Computed values

Q: What does DFT-PBE give for InAlN2 (space group P3m1) (under +1.5% of biaxial strain in the (0001) plane (on the ordered crystal's own axes))?
A: The a-axis lattice constant is 3.386 Å and the c lattice constant is 5.454 Å.